{"formula": "amorphous Ga-Zn-O with Ga:Zn = 1:1", "case": "Zn atom (bonded to 3 O and 1 H; to 3 O without the defect; 1.70 Å from the defect) at an O vacancy with one H 2.8 Å away (charge -1; as H on metal; the missing O was bonded to 2 Ga and 1 Zn; the metals nearest to the vacant site are Ga at 1.5 Å, Zn at 1.9 Å, Ga at 2.1 Å, Zn at 3.3 Å and Ga at 3.4 Å)", "xc": "DFT (r2SCAN)", "remark": "such values missed their lab check; a learned potential made the glass; metals trap two of the electrons", "quadrupole coupling C_Q of ⁶⁷Zn [MHz]": -19.3, "field-gradient asymmetry η": 0.16}
{"formula": "α-Al2O3", "sg": "R-3c", "case": "Rh on Al's site, charge -1, spin 1/2, about C1 symmetry, nucleus: O with 3 Al at 1.78 to 1.93 Å and 1 Rh at 2.21 Å, 2.21 Å from the atom with the most spin", "xc": "r2SCAN on HSE06 geometries", "remark": "in a test radical the isotropic part was over 25% off the all-electron value", "isotropic ¹⁷O hyperfine coupling a [MHz]": -85.7, "axial ¹⁷O hyperfine coupling b (A∥ = a + 2b) [MHz]": -16.8}
{"formula": "NbAl3", "sg": "I4/mmm", "case": "D0₂₂ structure, at a hydrostatic pressure of 4 GPa", "xc": "RPBE", "lattice constant a [Å]": 3.836, "lattice constant c [Å]": 8.584}
{"formula": "gas-phase abstraction reaction of O atoms with Al(CH3)2Cl to give Al(CH2)(CH3)Cl and OH", "xc": "transition-state theory with Eckart tunneling on PBE0-D3(BJ)//ωB97X-D3(BJ)", "remark": "in ωB97M-V at 300 °C it's limited by collisions, so only an upper bound; overstated, as the saddle lies below the reactants; the pair may be trapped as a complex", "log10 of the rate constant in cm³ molecule⁻¹ s⁻¹ (100 °C, high-pressure limit)": -9.2, "log10 of the rate constant in cm³ molecule⁻¹ s⁻¹ (200 °C, high-pressure limit)": -9.2, "log10 of the rate constant in cm³ molecule⁻¹ s⁻¹ (300 °C, high-pressure limit)": -9.1, "log10 of the rate constant in cm³ molecule⁻¹ s⁻¹ (400 °C, high-pressure limit)": -9.1}
{"formula": "Si0.5Ge0.5(100)-(2×1) with its dimer atoms each bearing one Cl", "case": "etch step (*Ge)SiCl3 + Cl(g) → *Ge• + SiCl4(g) (Cl• breaking the last Si-Ge back bond, from the Si side; once the site has reacted with 2 Cl2), at a site where one Si atom starts bonded to Cl at 2.07, Cl at 2.07, Cl at 2.09, Cl at 2.68, Ge at 2.55 Å, 1.22 nm² cell", "xc": "HSE06-D3(BJ)//r2SCAN+rVV10", "remark": "this method missed its lab check on barriers; includes the strain of a crowded layer; one random arrangement of the alloy; other bonds change too; semilocal DFT tends to lower or remove radicals' barriers", "reverse barrier (from the adsorbed products) [eV]": 4.77}
{"formula": "β-Si3N4(0001) with 6.0 NH2 and 6.0 NH per nm²", "case": "gain peak (mostly the symmetric N-H stretch of weakly hydrogen-bonded NH2 bonded to Si) in the infrared difference spectrum (after less before, reacting groups only, field normal to the surface, 20 cm-1 line width) of the step N-H* + HfBr4 → N-HfBr3* + HBr, 1.5 nm² cell", "xc": "r2SCAN+rVV10", "remark": "such values missed their lab check in r2SCAN+rVV10; the product may have lower forms", "harmonic wavenumber [cm-1]": 3475}
{"formula": "Ag3Sn", "sg": "Pmmn", "case": "cleavage along the (001) plane, orthorhombic D0a with b < c < a, 1.75 Å plane spacing across the cut, Ag+Sn-terminated on both sides", "xc": "DFT (r2SCAN)", "remark": "not checked against measurements", "relaxed work of separation (both faces together, in the 1×1 cell) [J/m²]": 1.389, "rigid work of separation (both faces together, unrelaxed) [J/m²]": 1.432, "peak traction (in rigid separation) [GPa]": 8.86, "opening at the peak traction [Å]": 0.6, "rigid work of separation per broken bond [eV]": 0.22}
{"formula": "the gas-phase ligand exchange Si(CH3)(OCH3)3 + Al(CH3)3 → Si(CH3)2(OCH3)2 + Al(CH3O)(CH3)2", "xc": "ωB97M-V//ωB97X-D3(BJ)", "Eckart tunneling factor at the highest transition state (100 °C)": 1, "Eckart tunneling factor at the highest transition state (200 °C)": 1, "Eckart tunneling factor at the highest transition state (300 °C)": 1, "Eckart tunneling factor at the highest transition state (400 °C)": 1}
{"formula": "amorphous Ga-Zn-O with Ga:Zn = 1:5", "case": "O atom (bonded to 4 Zn at 1.92 to 2.00 Å) (the lower in coupling of 2 such), undefected host, quenched structure no. 7", "xc": "r2SCAN with semicore states", "remark": "such values missed their lab check; a learned potential made the glass; the sign means little, as η is near 1", "quadrupole coupling C_Q of ¹⁷O [MHz]": 2.11}
{"formula": "gaseous TeCl", "case": "name: tellurium monochloride", "xc": "G0W0@ωB97X-D3(BJ)//ωB97X-D3(BJ)", "remark": "not checked against measurements", "binding energy of occupied level 1 (counted from the highest, with levels of like energy grouped) [eV]": 8.5, "binding energy of occupied level 2 (counted from the highest, with levels of like energy grouped) [eV]": 8.9, "binding energy of occupied level 3 (counted from the highest, with levels of like energy grouped) [eV]": 9.8, "binding energy of occupied level 4 (counted from the highest, with levels of like energy grouped) [eV]": 12.2, "binding energy of occupied level 5 (counted from the highest, with levels of like energy grouped) [eV]": 12.5, "binding energy of occupied level 6 (counted from the highest, with levels of like energy grouped) [eV]": 12.8}
{"formula": "La2Hf2O7 (amorphous)", "case": "reaction Hf-O + H2O → Hf-OH + H-O of one molecule with one Hf-O bond, one scissile bond (2.03 Å, chosen for a low TS), attacked Hf center bound to 6 O, leaving-group O to 1 Hf and 3 La at 87°, 95° and 96° to the scissile bond", "xc": "r2SCAN on r2SCAN+rVV10 geometries", "remark": "the same calculation in r2SCAN+rVV10 missed its lab check on reaction energies; a learned potential made the glass; other bonds change too; the search is unsure in glasses with a metal; the molecule falls apart with no barrier; the attacked bond doesn't fully break; the energy may include a settling of the glass", "reaction energy (from the free gas and the empty glass, negative if favourable) [eV]": -0.34}
{"formula": "C", "sg": "Fd-3m", "case": "substitutional germanium atom adjacent to a substitutional boron atom, ground-state configuration in each charge state", "xc": "DD-r2SCAN", "relaxation volume (charge +1, Fermi level at the valence band top) [Å³]": 11.9, "relaxation volume (charge +1, Fermi level at the conduction band bottom) [Å³]": 12.7, "slope of the formation energy with tensile biaxial strain in the (001) plane (charge +1, Fermi level at the valence band top) [meV/%]": -620, "slope of the formation energy with tensile strain under uniaxial stress along [110] (charge +1, Fermi level at the valence band top, minimum over orientations) [meV/%]": -373, "slope of the formation energy with tensile strain under uniaxial stress along [110] (charge +1, Fermi level at the valence band top, maximum over orientations) [meV/%]": -241}